Simulation summary

Formula	observed	Method	Remark	Result
cubic GaAs(110) deposited on cubic AlP(110)	-	r²SCAN+rVV10 with HSE06 band edges	this method missed its lab check	band offset CBM(GaAs) − CBM(AlP) 0.24 eV
film of amorphous B₀.₆Ta₀.₄O₁.₉ on GaN	-	r²SCAN with hybrid band edges	a learned potential made the glass	band offset VBM(GaN) − VBM(B₀.₆Ta₀.₄O₁.₉) 1.749 eV
Ir₃La/amorphous ZrO₂	-	r²SCAN	a learned potential made the glass	metal work function after separation from the dielectric 2.680 eV; unrelaxed work of adhesion 3.032 J/m^2
Co/amorphous HfSiO₄	-	r²SCAN with HSE06 band edges	a learned potential made the glass; doubtful	p-type Schottky barrier 4.314 eV
largely disordered Hf₃Os/amorphous Al₂O₃, interfacial oxygen 2 nm⁻²	-	r²SCAN	a learned potential made the glass	metal work function after separation from the dielectric 3.674 eV; unrelaxed work of adhesion 3.932 J/m^2
amorphous SiO₂/largely crystalline HfO₂ stack with an Ra–Ta oxide layer, 75% Ra and 25% Ta	-	r²SCAN with HSE06's opening	a learned potential made the glass	theoretical band gap of the slab 4.552 eV
film of amorphous Ga₂O₃ on GaN(0001)	the interface of GaN with Ga2O3: valence band offset 0.9 eV (GaN's edge is the higher, anodic oxidation, P-F plot)	r²SCAN with hybrid band edges	a learned potential made the glass; this method failed its lab check	band offset VBM(GaN) − VBM(Ga₂O₃) 1.16 eV; IPE threshold 3.41 eV
film of Tl(0001) on scheelite-structured HfGeO₄(001)	-	r²SCAN+rVV10	this method failed a lab check: a work of adhesion's change between two substrates	interface separation energy 0.46 J/m^2; metal–substrate work of adhesion Wa (not exceeding 2σ_metal) 0.46 J/m^2; wetting angle 92 deg
La₂Ni₃/Ga₂AsSb(001)	-	r²SCAN	-	specific interfacial energy -1.87 J/m^2
PtTeS on PtTe2	-	HSE06 with r²SCAN's spin-orbit shift	unreliable, as it has next to no gap	theoretical band gap of PtTe₂ 0.646 eV; theoretical band gap of PtTeS 1.230 eV
largely disordered Ba₃Cu/amorphous ZrO₂	-	r²SCAN	a learned potential made the glass	metal work function after separation from the dielectric 2.385 eV; unrelaxed work of adhesion 3.060 J/m^2
Ni₃Si/Si(110), with interfacial Al	-	r²SCAN	-	specific interfacial energy 0.43 J/m^2
CaF2-type NiSi₂(110)/orthorhombic CaZrO₃(010) interface	-	r²SCAN+rVV10 with HSE06 band edges	this method failed a lab check: a barrier's change between two metals on one substrate	n-type Schottky barrier 2.08 eV; p-type Schottky barrier 3.56 eV
crystalline PtV/amorphous HfSiO₄, interfacial oxygen 4.5 nm⁻²	-	r²SCAN	a learned potential made the glass; this method failed its lab check	effective gate work function φm,eff 5.200 eV
Os(0001) on LiTaO3(10−10) (lithium niobate structure)	-	r²SCAN+rVV10 with HSE06 band edges	-	n-type Schottky barrier 1.64 eV
CuS₂/Si(110)	-	r²SCAN	-	specific interfacial energy -0.64 J/m^2